Computed values

Task: estimate the PBEsol against the same mixture relaxed again result for ThAlGa3BaN6 (P1, no. 1) (compare: mixture).
Answer: E(compound) − E(competing-phase mixture) in PBEsol 97 meV/atom

Q: What does PBEsol against the same mixture relaxed again give for InLa4S3 (Pm-3m, no. 221) (compare: mixture)?
A: The E(compound) − E(competing-phase mixture) in PBEsol is 126 meV/atom.

Task: estimate the PBEsol against the same mixture relaxed again result for WHgS2 (P-6m2, no. 187) (compare: mixture).
Answer: E(compound) − E(competing-phase mixture) in PBEsol 22 meV/atom

Q: What does PBEsol against the same mixture relaxed again give for Ga2HgO4 (Fd-3m, no. 227) (compare: mixture)?
A: The E(compound) − E(competing-phase mixture) in PBEsol is 24 meV/atom.